DFT results

r2SCAN ΔSCF on r2SCAN+rVV10 geometries gives a surface O atom (bonded to H and Si, and to Hf of the adsorbate; level with the adsorbate-free surface's top heavy atom) beside the adsorbed product of the step Hf-O-H* + Zr(NMe2)4 → Hf-O-Zr(NMe2)3* + HNMe2 (earlier: HfCl4 binds at O-H and loses Cl as HCl, then H2O replaces the grafted group's Cl with OH, releasing HCl (three times)) on α-cristobalite SiO2(101) surface with 4.9 single silanol groups per nm² (at a coverage of 0.61/nm²) (remark: its lab check passed, but had no case like this; the product may have lower forms) a core-level O 1s binding energy (from the vacuum level of the adsorbate-free surface, calibrated to one measured line) of 539.42 eV, a core-level O 1s binding-energy shift (relative to the substrate's own line) of 1.44 eV, an initial-state part of the O 1s shift (relative to the substrate's own line) of 1.30 eV and a final-state (screening) part of the O 1s shift (relative to the substrate's own line) of 0.14 eV.

HSE06 ΔSCF on r2SCAN+rVV10 geometries predicts that a surface O atom (bonded to 3 Al; accepting an H bond from O; 3.0 Å below the adsorbate-free surface's top heavy atom) beside intact adsorbed BF3 on amorphous Al2O3 with 7.2 OH per nm² (coverage 0.90 per nm²) (remark: its lab check passed, but had no case like this; one small patch, and a learned potential made the glass; the surface is metastable, as it has a lower form; a bond of the surface opens) has a core-level O 1s binding energy (from the vacuum level of the adsorbate-free surface, calibrated to one measured line) of 535.96 eV and a core-level O 1s binding-energy shift (relative to the substrate's own line) of -0.03 eV.

HSE06 ΔSCF on r2SCAN+rVV10 geometries predicts that a surface O atom (bonded to Hf, and to Mo of the adsorbate; accepting an H bond from O; 0.1 Å above the adsorbate-free surface's top heavy atom) beside the adsorbed product of the step O-H* + MoO2Cl2 → O-MoO2Cl* + HCl on hydroxyl-covered monoclinic HfO2(-111) with OH densities of 2.3 nm⁻² (terminal) and 2.3 nm⁻² (bridging) (at a coverage of 0.76/nm²) (remark: its lab check passed, but had no case like this; the product may have lower forms) has a core-level O 1s binding energy (from the vacuum level of the adsorbate-free surface, calibrated to one measured line) of 536.37 eV and a core-level O 1s binding-energy shift (relative to the substrate's own line) of 1.17 eV.

RPBE ΔSCF on r2SCAN+rVV10 geometries gives an O atom (bonded to 2 O) of intact adsorbed O3 on bare (110) face of NiAl (at a coverage of 1.08/nm²) (remark: its lab check passed, but had no case like this; at best metastable, as a reacted form is lower) a core-level O 1s binding energy (from the Fermi level, calibrated to one measured line) of 531.96 eV.

PBEsol ΔSCF on r2SCAN+rVV10 geometries gives a surface O atom (bonded to 3 Zn, and to Si of the adsorbate; 1.6 Å below the adsorbate-free surface's top heavy atom) beside intact adsorbed SiCl4 on bare amorphous InGaZnO4 (coverage 0.86 per nm²) (remark: its lab check passed, but had no case like this; one small patch, and a learned potential made the glass; at best metastable, as a reacted form is lower) a core-level O 1s binding energy (from the vacuum level of the adsorbate-free surface, calibrated to one measured line) of 537.41 eV and a core-level O 1s binding-energy shift (relative to the substrate's own line) of 1.32 eV.